DFT results

| crystal | space group | system | functional | remark | result |
|---|---|---|---|---|---|
| Ba2MgSe2I2 | I4/mmm | on the lattice of Ba2MgS2I2 | PBEsol | without LO-TO splitting | highest-frequency Γ mode without LO–TO splitting 379 cm-1 |
| Cd1 In1 Pd10 | C2/m, no. 12 | - | PET-OMAD-S (machine-learned potential) | - | enthalpy of formation -0.25 eV/atom |